First-principles data

Formula; Space group; Theory; Formation energy [eV/atom]
As1 Ga2 P1; No. 216; DFT (PBEsol); -0.35